Simulation summary

Compound	Space group	Case	Method	Remark	Result
Ga$_{3}$PAs$_{2}$	P$\bar{3}$m1, no. 164	-	GFN1-xTB (tight binding)	-	shear modulus (Hill average) 27.57 GPa; Young's modulus (Hill average) 73.42 GPa; elastic constant C11 105.8 GPa; elastic constant C12 51.98 GPa; elastic constant C13 59.11 GPa; elastic constant C33 102.3 GPa
Ta$_{3}$Cu$_{2}$Al$_{4}$	C2/m, no. 12	-	PET-OMAD-S (machine-learned potential)	-	shear modulus (Hill average) 75.32 GPa; Young's modulus (Hill average) 194.1 GPa; Poisson's ratio (Hill average) 0.288; longitudinal speed of sound in a polycrystal 5.151 km/s; transverse speed of sound in a polycrystal 2.809 km/s; elastic Debye temperature 377.9 K
BeHg$_{3}$S$_{4}$	I$\bar{4}$2m, no. 121	-	PET-OMat-S (machine-learned potential)	-	shear modulus (Hill average) 24.09 GPa; Young's modulus (Hill average) 63.50 GPa; elastic constant C11 78.55 GPa; elastic constant C12 47.48 GPa; elastic constant C13 48.59 GPa; elastic constant C33 77.08 GPa
PdCd2	C2/m	-	MACE-MPA-0 (machine-learned potential)	-	shear modulus (Hill average) 22.60 GPa; Young's modulus (Hill average) 61.57 GPa; Poisson's ratio (Hill average) 0.362; longitudinal speed of sound in a polycrystal 3.274 km/s; transverse speed of sound in a polycrystal 1.522 km/s; elastic Debye temperature 191.9 K
SnSi$_{5}$	R32, no. 155	in the GeSi$_{5}$ lattice	GGA-PBEsol	-	shear modulus (Hill average) 50.97 GPa; Young's modulus (Hill average) 131.5 GPa; elastic constant C11 181.7 GPa; elastic constant C12 69.77 GPa; elastic constant C13 54.25 GPa; elastic constant C33 222.5 GPa
VW$_{3}$	Immm, no. 71	-	SevenNet-l3i5 (machine-learned potential)	-	shear modulus (Hill average) 73.64 GPa; Young's modulus (Hill average) 203.9 GPa; Poisson's ratio (Hill average) 0.385; longitudinal speed of sound in a polycrystal 4.936 km/s; transverse speed of sound in a polycrystal 2.138 km/s; elastic Debye temperature 288.2 K
Fe$_{2}$NiAl$_{3}$	P4/mmm, no. 123	-	PET-OMat-S (machine-learned potential)	-	shear modulus (Hill average) 89.78 GPa; Young's modulus (Hill average) 228.2 GPa; elastic constant C11 227.8 GPa; elastic constant C12 145.5 GPa; elastic constant C13 123.1 GPa; elastic constant C33 257.8 GPa
Cu4CoSi2S7	C2	-	MACE-MPA-0 (machine-learned potential)	not the ground state	shear modulus (Hill average) 30.51 GPa; Young's modulus (Hill average) 80.36 GPa; Poisson's ratio (Hill average) 0.317; longitudinal speed of sound in a polycrystal 5.356 km/s; transverse speed of sound in a polycrystal 2.773 km/s; elastic Debye temperature 354.3 K
SrBi2O4	R-3m	-	LDA	-	shear modulus (Hill average) 15.32 GPa; Young's modulus (Hill average) 43.23 GPa; elastic constant C11 146.8 GPa; elastic constant C12 118.8 GPa; elastic constant C13 46.23 GPa
Sr2Cu2ZnO2Se2	I4/mmm	-	MACE-MPA-0 (machine-learned potential)	-	shear modulus (Hill average) 23.63 GPa; Young's modulus (Hill average) 63.50 GPa; elastic constant C11 132.3 GPa; elastic constant C12 64.72 GPa; elastic constant C13 37.63 GPa; elastic constant C33 87.36 GPa
C$_{6}$H$_{12}$N$_{4}$O$_{8}$Ge	P$\bar{1}$, no. 2	-	rVV10	-	shear modulus (Hill average) 3.95 GPa; Young's modulus (Hill average) 10.68 GPa; Poisson's ratio (Hill average) 0.353
Cd$_{4}$SSe$_{2}$Te	R3m, no. 160	-	PET-MAD-S 1.6 (machine-learned potential)	-	shear modulus (Hill average) 28.35 GPa; Young's modulus (Hill average) 73.98 GPa; elastic constant C11 97.32 GPa; elastic constant C12 44.10 GPa; elastic constant C13 45.92 GPa; elastic constant C33 101.6 GPa